Calculated properties

1. tetragonal zinc gallium telluride (Zn$_4$Ga$_2$Te$_5$) (No. 141): r2SCAN+rVV10 shear modulus 26 GPa, E-modulus 66 GPa
2. rhombohedral GaInMgTe$_2$Se$_2$ (No. 160): r2SCAN+rVV10 shear modulus 17 GPa, E-modulus 42 GPa